First-principles data

When La2RhGa10 (space group I4/mmm) is calculated with DFT (r2SCAN), the colour CIELAB (L*) is 83, the colour CIELAB (a*) is 0.00, the colour CIELAB (b*) is 2 and the colour CIELAB (C*) is 3.

When YMnSi (space group #129) is calculated with DFT (r2SCAN), the colour CIELAB (L*) is 75, the colour CIELAB (a*) is 1, the colour CIELAB (b*) is 4 and the colour CIELAB (C*) is 4.

We ran DFT (r2SCAN) on Zr5RhSb3 (space group #193) and found that its colour CIELAB (L*) is 77, its colour CIELAB (a*) is 0.00, its colour CIELAB (b*) is 6 and its colour CIELAB (C*) is 6.

When Ti6Bi2As (space group #189) is calculated with DFT (r2SCAN), the colour CIELAB (L*) is 75, the colour CIELAB (a*) is 4, the colour CIELAB (b*) is 3 and the colour CIELAB (C*) is 5.

When Ca3AgAu2 (space group #123) is calculated with DFT (r2SCAN), the colour CIELAB (L*) is 77, the colour CIELAB (a*) is -2, the colour CIELAB (b*) is 4 and the colour CIELAB (C*) is 5.

We ran DFT (r2SCAN) on Sc6PtCu5 (space group #65) and found that its colour CIELAB (L*) is 70, its colour CIELAB (a*) is 7, its colour CIELAB (b*) is 18 and its colour CIELAB (C*) is 20.

When Sr2AgAu4Ga3 (space group P-4m2) is calculated with DFT (r2SCAN), the colour CIELAB (L*) is 87, the colour CIELAB (a*) is 0.00, the colour CIELAB (b*) is 4 and the colour CIELAB (C*) is 4.

When LaPd7 (space group Fm-3m) is calculated with DFT (r2SCAN), the colour CIELAB (L*) is 73, the colour CIELAB (a*) is 0.00, the colour CIELAB (b*) is 3 and the colour CIELAB (C*) is 3.

We ran DFT (r2SCAN) on AcNiZn2 (space group Cmcm) and found that its colour CIELAB (L*) is 80, its colour CIELAB (a*) is 2, its colour CIELAB (b*) is -2 and its colour CIELAB (C*) is 3.

When Ca2Pt3AgSn4 (space group #115) is calculated with DFT (r2SCAN), the colour CIELAB (L*) is 82, the colour CIELAB (a*) is 0.00, the colour CIELAB (b*) is 14 and the colour CIELAB (C*) is 14.

When La3Pt (space group #62) is calculated with DFT (r2SCAN), the colour CIELAB (L*) is 85, the colour CIELAB (a*) is -2, the colour CIELAB (b*) is 8 and the colour CIELAB (C*) is 8.

When Ba3Pd3Sn (space group #63) is calculated with DFT (r2SCAN), the colour CIELAB (L*) is 72, the colour CIELAB (a*) is -3, the colour CIELAB (b*) is 2 and the colour CIELAB (C*) is 3.